Compound & Case & Functional & Remark & Si–C distance (attacked atom to leaving atom) [angstrom] & Si···S separation of the attacked centre and the guest molecule's S [angstrom] & S–H distance (S from the molecule, H the transferred atom) [angstrom] & Distance of the transferred hydrogen atom from the leaving carbon atom [angstrom] \\
\hline
Si₄₀O₄₀N₁₈C₁₀H₁₄ model of amorphous SiOCN with 11 at.% hydrogen & reaction Si-C + H2S → Si-SH + H-C of one molecule with one Si-C bond, at one 1.88 Å bond picked as typical, with the attacked Si bonded to 2 O, 1 N and 1 C, and the leaving C to 2 H and 2 Si at angles of 106°, 106° and 129° to the bond, in the product & r2SCAN+rVV10 & the glass is a bond-switching model & 2.81 & 2.20 & 2.74 & 1.09 \\